## clean amorphous HfO2, surface Hf atom (bonded to 5 O, and to Cl of the adsorbate; 1.9 Å below the adsorbate-free surface's top heavy atom) beside reacted HfCl4 (split into Cl3Hf (on Hf and O) and Cl (on Hf)), coverage 0.84 per nm²
r²SCAN ΔSCF on r²SCAN+rVV10 geometries results
remark: its lab check passed, but had no case like this; one small patch, and a learned potential made the glass; its calibration, in a metal, may not carry over; other products may be lower; less sure for a transition metal in a compound
BE(Hf 4f7/2) relative to E_vac of the surface prior to adsorption (single-line experimental calibration): 21.62 eV

## bilayer of GaSe-type GaInS2 (S-Ga-In-S from the bottom) in AbbA BccB stacking, sites lettered from the bottom, anions in capitals
r²SCAN+rVV10 results
remark: not checked against measurements
dipole potential step (upper vacuum relative to lower vacuum): -787.7 mV
electron transfer between the layers (positive when the upper layer gains electrons): -0.31 ×10¹² cm⁻²

## P on Si's site with added H near the interface of nitrided SiO2 on the polar faces of 4H-SiC, 0.7 Å into the 4H-SiC from interface 1, the Si face, (0001), of 4H-SiC against nitrided SiO2
HSE results
remark: one site in one model; its depth differs with its charge; this method missed its lab check
isotropic hyperfine constant a_iso for P-31 on the atom carrying the most spin, charge state +1: 1346.8 MHz

## gallium(III) phosphide, vacancy-sulfur pair (V(Ga)–S(P)), charge -1, spin 1/2, about Cs symmetry, nucleus: P with 4 Ga at 2.36 to 2.38 Å, 3.97 Å from the atom with the most spin, mean of 2 alike
HSE results
integrated spin magnetization in the atom's Voronoi volume: 0.020 electrons
s-projected spin magnetization within the atom's PAW sphere: 0.001 electrons
atomic p spin population ρ_p (PAW sphere): 0.013 electrons

## aluminium nitride, hydrogen-titanium pair (H(i)–Ti(Al)), charge +1, spin 1/2, about Cs symmetry, nucleus: H with 1 N at 1.03 Å, part of the defect, 3.16 Å from the atom with the most spin
r²SCAN on HSE06 geometries results
remark: this charge is never the stable one
¹H Fermi contact coupling: -7.19 MHz
¹H dipolar hyperfine coupling T (A∥ = a_iso + 2T): 2.41 MHz
integrated spin magnetization in the atom's Voronoi volume: 0.008 electrons

## the first transition state in the aqueous cleavage of the Si-O bond of Si(OH)3-OAs(OH)2 (a cluster model of arsenic-doped oxide) by H2PO4⁻, 3 further explicit waters, etchant at 1 mol/L, associative path; at this point: Si-O forms
B3LYP-D4/C-PCM results
d(Si–O) for the bond to the leaving group: 1.669 Å
imaginary frequency (absolute value): 90 cm^-1
forming Si–O bond distance: 2.088 Å
angle between the forming bond and the leaving-group bond: 84 °

## amorphous In-Zn oxide (In:Zn = 1:2), O atom (bonded to 1 In and 3 Zn at 1.95 to 2.13 Å), defect-free, quenched sample 6
LAK on r²SCAN geometries results
remark: such values missed their lab check; a learned potential made the glass
¹⁷O quadrupole coupling constant (C_Q): -3.03 MHz

## Ga vacancy near the interface of SiO2 on the polar faces of Al0.25Ga0.75N, 3.2 Å into the Al0.25Ga0.75N from interface 1, the metal face, (0001), of Al0.25Ga0.75N against SiO2, at a site bonded to 4 N, Fermi level at the VBM of Al0.25Ga0.75N, against α-Ga
HSE results
remark: one site in one model; a broken-symmetry spin state; a hybrid's energy for a metal is a doubtful reference; not checked against measurements
E^f (q = +1): 6.75 eV